Simulation summary

- polar orthorhombic Hf0.5Zr0.5O2 (space group 29) with cation-site Ca at 3.12% and compensating O vacancies on 1.56% of the O sublattice, -3% biaxially strained (111) film, disorder represented by a single Zr16Hf15CaO63 SQS, concerted polarization flip via Pbcm as the oxygens pass between cations from one side of their plane to the other: HSE06 on r2SCAN+rVV10 geometries calculated Eg (at the transition state) 4.92 eV
- monoclinic Hf0.5Zr0.5O2, space group P21/c, doped with lanthanum (18.8% of cation sites) and containing 4.69% compensating oxygen vacancies, relaxed lattice parameters and positions (zero stress), one Hf13Zr13La6O61 SQS, no configurational averaging: r2SCAN+rVV10 (remark: not checked against measurements) calculated Eg (counting any defect levels) 4.07 eV
- Ga/Ta co-substituted Pca2₁ ZrO2 (Ga on 3.12% of cation sites, Ta on 3.12% of cation sites), zero pressure, single Zr30GaTaO64 SQS realization, lowest switching path found with all atoms free to move independently, 32 f.u.: HSE06 on r2SCAN+rVV10 geometries calculated Eg (at the transition state) 5.53 eV
- vertical heterostructure of bottom WS2 (AbA), middle MoS2 (BcB) and top WS2 (AbA) monolayers, registry given bottom first, anions in caps, strained to a shared lattice constant a: HSE06 on r2SCAN+rVV10 geometries (remark: not checked against measurements) calculated Eg 1.53 eV
- wurtzite Ga0.75Sc0.25N with 4.17% B on the cation sublattice, relaxed lattice parameters and positions (zero stress), one Ga34Sc12B2N48 SQS, no configurational averaging: HSE06 hybrid DFT (remark: this method missed its lab check) calculated Eg (counting any defect levels) 3.69 eV
- rock salt ZnO with Mg on 41.7% of the cation sites, stress-free, one quasi-random Zn28Mg20O48 cell: DFT-LDA (remark: the same calculation in HSE06 missed its lab check) calculated Eg (counting any defect levels) 2.05 eV
- 180° ferroelectric domain wall lying in the (21-30) plane of wurtzite BeO, IDB* with kinks 2.5 u.c. apart, migration step = shift of the existing kinks, +4% biaxial strain ⊥ c: HSE06 on r2SCAN+rVV10 geometries (remark: not checked against measurements; small changes of the gap are unreliable) calculated Eg (of a single domain, on the supercell's k-mesh) 8.78 eV, calculated Eg (with the walls, on the supercell's k-mesh) 8.70 eV, ΔEv (relative to single domain) 0.05 eV, conduction band edge relative to a single domain's -0.03 eV
- 180° ferroelectric domain wall lying in the (31-40) plane of wurtzite AlN, IDB* with kinks 3.5 u.c. apart, migration step = shift of the existing kinks, -4% biaxial strain ⊥ c: r2SCAN+rVV10 (remark: not checked against measurements; small changes of the gap are unreliable) calculated Eg (of a single domain, on the supercell's k-mesh) 5.34 eV, calculated Eg (with the walls, on the supercell's k-mesh) 5.37 eV, ΔEv (relative to single domain) -0.05 eV, conduction band edge relative to a single domain's -0.02 eV
- BaSnO3 perovskite, biaxially strained (111) film, ε = +2%, space group R-3m: HSE06 on r2SCAN+rVV10 geometries (remark: not checked against measurements; functionals give different space groups) calculated Eg 2.19 eV
- layered h-ZnO (constrained to planar sheets), epitaxial constraint: wurtzite-phase (0001), biaxial strain 0%: DFT-LDA (remark: the same calculation in HSE06 missed its lab check) calculated Eg 1.07 eV
- wurtzite Al0.67Sc0.33N with Si on 8.33% of the cation sites and C on 8.33% of the anion sites, stress-free, one quasi-random Al28Sc16Si4C4N44 cell: HSE06 hybrid DFT (remark: this method missed its lab check) calculated Eg (counting any defect levels) 3.10 eV
- polar orthorhombic HfO2 (space group 29) with cation-site Pb at 6.25% and compensating O vacancies on 3.12% of the O sublattice, stress-free, one Hf30Pb2O62 SQS, homogeneous ferroelectric reversal along the tetragonal-mediated path: HSE06 on r2SCAN+rVV10 geometries (remark: the tetragonal structure is distorted) calculated Eg (at the transition state) 4.12 eV